First-principles data

1. O hopping along Ge(for Si⁰)-Si²⁺-CH2(for O) at a Si(111)/SiO2 interface, model C (entry 45: Si-Si 2.42 Å, Si-O-Si 139°): r2SCAN (VASP, relaxed) energy change in the hop 1.37 eV, migration barrier 4.13 eV